Calculated properties

[DFT (PBEsol)] ZrAl3 in #139, randomly located carbon interstitial defects (C_i), D023 structure, 5.8 per 100 lattice sites: shortest distance from C to the nearest C = 3.98 Å, shortest distance from C to the nearest Zr = 2.18 Å, shortest distance from C to the nearest Al = 1.98 Å, shortest distance from Zr to the nearest Zr = 3.97 Å, shortest distance from Zr to the nearest Al = 2.81 Å, shortest distance from Al to the nearest Al = 2.71 Å